1. zinc-blende GaP (space group F-43m), interstitial arsenic (As_i), q = -1, defect density 1×10²⁰ cm⁻³, without phonon-carrier scattering: r2SCAN + T-matrix and Boltzmann transport (remark: this method missed its lab check on dopants that give free carriers; the defect's scattering is probably a little low) lattice thermal conductivity at 300 K (free paths limited by boundaries to 20 nm) 5.29 W/(m K), lattice thermal conductivity at 300 K (free paths limited by boundaries to 100 nm) 9.36 W/(m K), lattice thermal conductivity at 300 K (free paths limited by boundaries to 1000 nm) 13.7 W/(m K)
2. abstraction Al(C2H5)3(g) + F(g) → Al(C2H4)(C2H5)2(g) + HF(g): CCSD(T)//ωB97X-D3(BJ) reaction enthalpy at 298 K -204.0 kJ/mol
3. bare Mo(110) surface, surface Mo atom (bonded to H and 10 Mo, and to Si of the adsorbate; level with the adsorbate-free surface's top heavy atom; one of 3 alike) beside intact adsorbed SiH3Cl, coverage 0.89 × 10¹⁴ cm⁻²: r2SCAN on r2SCAN+rVV10 geometries (remark: at best metastable, as a reacted form is lower) Bader charge of Mo (ground state) 0.13 e, Bader charge of Mo (with the core hole, counting its charge) -0.35 e
4. gas-phase reaction MoH2Cp2 + C6H5OH → MoH2(OC6H5)Cp + CpH, second reactant: a molecular model of a phenolic hydroxyl; surface modeled: an oxidised carbon mask, or a resist: transition-state theory with Eckart tunneling on ωB97M-V//ωB97X-D3(BJ) (remark: not checked against measurements; part of the path wasn't followed, so the barrier may be higher) log10 of the rate constant in cm³ molecule⁻¹ s⁻¹ (100 °C, high-pressure limit) -39.2, log10 of the rate constant in cm³ molecule⁻¹ s⁻¹ (200 °C, high-pressure limit) -34.3, log10 of the rate constant in cm³ molecule⁻¹ s⁻¹ (300 °C, high-pressure limit) -31.0, log10 of the rate constant in cm³ molecule⁻¹ s⁻¹ (400 °C, high-pressure limit) -28.7
5. a-HfO2-coated WSe2 monolayer, W atom (bonded to 5 Se at 2.49 to 2.54 Å and 1 W at 3.09 Å; 2.5 Å from the defect's centre; 3.1 Å into the monolayer WSe2 from the other interface) at a Se vacancy (charge -1; spin moment 1 μB; 1.6 Å into the monolayer WSe2 from the interface) in a stack: r2SCAN ΔSCF on HSE06+D3(BJ) geometries (remark: atoms' shifts narrowly missed their lab check; one small model of the interface; the mean of any spin-split line) core-level W 4f binding-energy shift (relative to the same atom without the defect) -0.71 eV
6. CH2CHCH adsorbed on (110)-oriented, Al/Ir-terminated IrAl after prior adsorption of 5.9 AlCl per nm², slab cell with a surface area of 1.02 nm²: rev-vdW-DF2 (remark: the layer rearranges into a higher form than its reference, and a lower one may exist) net Bader charge on the adsorbate -0.14 e, work function change on adsorption -1.03 eV, highest harmonic wavenumber of the adsorbate 3130 cm-1
7. cubic GaAs, vacancy–carbon complex (VGa–CAs), spin-polarized, total moment 2 μB at charge state -2 and 1 μB at charge state -3: DD-r2SCAN (remark: the pair isn't bound at some charges; such barriers missed their lab check, and real ones can be far lower) classical capture barrier from the configuration-coordinate curves (electron capture at charge -2) 0.16 eV, Marcus capture barrier (electron capture at charge -2) 0.37 eV, Marcus capture barrier (hole capture at charge -3) 0.42 eV
8. alpha-quartz SiO2 (space group P3221), magnesium–carbon complex (MgSi–CO), ground-state structure at each charge state q: DD-r2SCAN (remark: the spin is unsure; the supercell may bias an open shell's anisotropy; not checked against measurements) slope of the formation energy with tensile biaxial strain in the (001) plane (charge 0) 78 meV/%, slope of the formation energy with tensile strain under uniaxial stress along [100] (charge 0, minimum over orientations) -78 meV/%, slope of the formation energy with tensile strain under uniaxial stress along [100] (charge 0, maximum over orientations) 130 meV/%
9. organosilicate glass (SiCOH) with CH3/Si = 1 (Si22C22O33H66 model), reaction Si-O + CH3OH → Si-OCH3 + H-O of one molecule with one Si-O bond, one site picked for a low-lying TS, d(Si–O) = 1.63 Å, ∠Si–O–Si = 132°, attacked Si bound to 3 O + 1 C, leaving O to 2 Si: transition-state theory on r2SCAN+rVV10 (remark: not checked against measurements; the glass is a bond-switching model; the highest of 2 saddles; no tunnelling or back reaction) log10 of the prefactor in s⁻¹ (including the zero-point term, 25 °C) 13.0, log10 of the rate constant in s⁻¹ (once the molecule is beside the bond, 400 °C) 0.9, log10 of the rate per bond in s⁻¹ (in equilibrium with the gas at 1 bar, 400 °C) -3.4, log10 of the prefactor in s⁻¹ (including the zero-point term, 400 °C) 12.3, log10 of the rate constant in s⁻¹ (once the molecule is beside the bond, 900 °C) 5.5, log10 of the rate per bond in s⁻¹ (in equilibrium with the gas at 1 bar, 900 °C) -0.1
10. β-Si3N4(10-10) with 4.5 NH2 and 4.5 NH per nm², recoil ejection of N from the surface, kick along the outward normal to the N atom, which has 3 N-Si bonds to the surface and lies 2.70 Å below the highest atom, 1.32 nm² cell at 0 K: HSE06 on r2SCAN geometries (remark: not checked against measurements) frozen-atom removal energy (to take neutral N far away with every atom frozen) 11.20 eV
11. amorphous Ga-Zn-O with Ga:Zn = 5:1, O atom (bonded to 2 Ga and 1 Zn at 1.88 to 2.02 Å), pristine, quenched model 3: r2SCAN with semicore states (remark: such values missed their lab check; a learned potential made the glass) quadrupole coupling C_Q of ¹⁷O 6.13 MHz
12. α-Al2O3(0001) surface without adsorbates, band of the Mo-O stretch of O bonded to two Al and Mo (mixed with the skeletal bend at Al bonded to six O; one mode per cell) at the reacting site after the step MoF6 → MoF5* + F*, 1.4 nm² per periodic cell: r2SCAN+rVV10 (remark: the product may have lower forms) mean length of the stretching bonds 1.810 Å, Cartesian force constant between the bond's two atoms (along the bond) 23.1 eV/Å², share of the named motion in the band 52 %
13. Si–O bond cleavage in SiF3-OSn(OH)3 (tin silicate cluster model) by HF2⁻ in aqueous solution, 3 additional explicit water molecules, 1 M etchant, associative mechanism, second alternative to the lowest pathway found: ωB97M-V/C-PCM//B3LYP-D4 (remark: this method missed its lab check; the metal has fewer neighbors than in many solids, so may react far more easily than its film; the metal may hold too few waters; forms with a further bridge, which can be much lower, were left out) Gibbs energy barrier at 25 °C (largest rise from the reactants or any minimum reached first) 45.8 kJ/mol
14. amorphous In-Ga oxide (In:Ga = 1:1), O atom (neighbours Ga at 2.01 Å (which has 5 O), In at 2.12 Å (5 O), In at 2.16 Å (5 O), In at 2.32 Å (5 O); 2.4 Å from the defect) at an O vacancy (charge +2; the missing O was bonded to 1 In and 2 Ga; nearest metals Ga at 1.9 Å, Ga at 2.1 Å, In at 2.4 Å, In at 3.4 Å and In at 3.6 Å), 1 eV broadening, energy scale calibrated to ZnO's measured peak: LAK with a full core hole on r2SCAN geometries (remark: not checked against measurements; a learned potential made the glass) peak cross-section of the O K-edge absorption (1st of 3 peaks) 1.34 Mb, peak cross-section of the O K-edge absorption (2nd of 3 peaks) 0.83 Mb, peak cross-section of the O K-edge absorption (3rd of 3 peaks) 0.42 Mb
15. gas-phase ligand exchange Cu(P(CH3)3)Cp + Al(CH3)3 → Cu(P(CH3)3)(CH3) + Al(CH3)2Cp: ωB97X-D3(BJ) reaction entropy at 298 K and 1 bar 0.9 J/(mol K), zero-point contribution to the reaction enthalpy 2.5 kJ/mol
16. Al(N(CH3)2)3 adsorbed on Al/Cu-terminated θ-CuAl2(101): RPBE//rev-vdW-DF2 (remark: the same calculation in rev-vdW-DF2 missed its lab check on binding energies) harmonic free energy of adsorption at 10 Pa (200 °C) 0.77 eV, harmonic free energy of adsorption at 10 Pa (300 °C) 1.07 eV, harmonic free energy of adsorption at 10 Pa (400 °C) 1.37 eV